DFT results

| crystal | space group | system | method | remark | result |
|---|---|---|---|---|---|
| AgFeC2O6 | R-3 | -1% [0001] uniaxial strain | DFT (PBE) | not the ground state | wavenumber of the lowest-lying optical phonon at the Brillouin zone centre (negative if imaginary) 95.01 1/cm |
| manganese nickel fluoride (MnNiF4) | Cmmm | - | DFT (PBEsol) | - | wavenumber of the lowest-lying optical phonon at the Brillouin zone centre (negative if imaginary) 55.45 1/cm |
| naquite (FeSi) | - | at p = 8 GPa | MACE-MPA-0 (machine-learned potential) | - | wavenumber of the lowest-lying optical phonon at the Brillouin zone centre (negative if imaginary) 193.8 1/cm |
| Cu2NI | P-4m2 | - | SevenNet-l3i5 (machine-learned potential) | doubtful: it relaxed to a cell whose proportions differ from the given one's by over 8% | wavenumber of the lowest-lying optical phonon at the Brillouin zone centre (negative if imaginary) 39.63 1/cm |
| SnSi3Ge4 | P-43m | - | DFT (PBE) | - | wavenumber of the lowest-lying optical phonon at the Brillouin zone centre (negative if imaginary) 73.01 1/cm |
| aluminum phosphide (AlP) | - | ultrathin sheet | PW91 | - | wavenumber of the lowest-lying optical phonon at the Brillouin zone centre (negative if imaginary) 50.67 1/cm |
| ruthenium nickel silicide (RuNiSi2) | P4/mmm | at p = 1.5 GPa | r2SCAN meta-GGA | - | wavenumber of the lowest-lying optical phonon at the Brillouin zone centre (negative if imaginary) 126.4 1/cm |
| tin zinc oxide (SnZn3O4) | P3m1 | - | MACE-MPA-0 (machine-learned potential) | - | wavenumber of the lowest-lying optical phonon at the Brillouin zone centre (negative if imaginary) 33.10 1/cm |
| lanthanum iridium phosphide (LaIrP) | I41md | (110) in-plane biaxial strain of -2.25% | DFT (PBEsol) | - | wavenumber of the lowest-lying optical phonon at the Brillouin zone centre (negative if imaginary) 76.85 1/cm |
| aluminum oxide (Al2O3) | R3m | (0001) in-plane biaxial strain of -3% | DFT (PBE) | - | wavenumber of the lowest-lying optical phonon at the Brillouin zone centre (negative if imaginary) 166.7 1/cm |
| scandium tantalum oxide (ScTaO4) | C2/c | with the lattice vectors of YTaO4 | DFT (PBEsol) | - | wavenumber of the lowest-lying optical phonon at the Brillouin zone centre (negative if imaginary) 69.88 1/cm |
| Li2MgZrO4 | I-4m2 | -0.8% uniaxial strain along [001] | r2SCAN meta-GGA | - | wavenumber of the lowest-lying optical phonon at the Brillouin zone centre (negative if imaginary) -50.67 1/cm; mean electronic dielectric constant ε∞ 3.724; long-wavelength refractive index n∞ averaged over polarisation directions 1.930; refractive index difference ne − no 0.029 |
| NaBiHfTiO6 | F-43m | - | DFT (PBEsol) | - | wavenumber of the lowest-lying optical phonon at the Brillouin zone centre (negative if imaginary) -268.8 1/cm |
| cadmium zinc chloride (CdZnCl4) | - | ultrathin sheet, biaxial strain ε∥ = +1% | DFT (PBE) | - | wavenumber of the lowest-lying optical phonon at the Brillouin zone centre (negative if imaginary) 53.88 1/cm |
| AlB2N3 | P63/mmc | at p = 1.5 GPa | SevenNet-l3i5+D3(BJ) (machine-learned potential) | - | wavenumber of the lowest-lying optical phonon at the Brillouin zone centre (negative if imaginary) -438.7 1/cm |
| GeSi11 | C2 | - | DFT-LDA | - | wavenumber of the lowest-lying optical phonon at the Brillouin zone centre (negative if imaginary) 117.7 1/cm |
| In3AsSb2 | I-4m2 | - | DFT (PBEsol) | - | wavenumber of the lowest-lying optical phonon at the Brillouin zone centre (negative if imaginary) 33.61 1/cm |
| Cd6B2C3O3 | Pmm2 | - | MACE-MPA-0 (machine-learned potential) | - | wavenumber of the lowest-lying optical phonon at the Brillouin zone centre (negative if imaginary) -91.06 1/cm |
| As2RuFeO6 | R3m | - | PET-OMat-S (machine-learned potential) | - | wavenumber of the lowest-lying optical phonon at the Brillouin zone centre (negative if imaginary) -27.65 1/cm |
| Sc2BiO4I | P4/mmm | - | MACE-MPA-0 (machine-learned potential) | - | wavenumber of the lowest-lying optical phonon at the Brillouin zone centre (negative if imaginary) -25.76 1/cm |
| wurtzite InP | P63mc | +3% uniaxial strain along [0001] | revPBE | - | wavenumber of the lowest-lying optical phonon at the Brillouin zone centre (negative if imaginary) 55.39 1/cm |
| gallium aluminum arsenide (Ga2AlAs3) | Imm2 | (001) in-plane biaxial strain of +1.6% | CHGNet 0.3.0 (machine-learned potential) | - | wavenumber of the lowest-lying optical phonon at the Brillouin zone centre (negative if imaginary) 47.35 1/cm |
| GeSi3 | R3m | at p = 0.5 GPa | DFT (PBE) | - | wavenumber of the lowest-lying optical phonon at the Brillouin zone centre (negative if imaginary) 93.29 1/cm |
| Mn3PO7 | R3m | - | r2SCAN meta-GGA | - | wavenumber of the lowest-lying optical phonon at the Brillouin zone centre (negative if imaginary) -90.26 1/cm |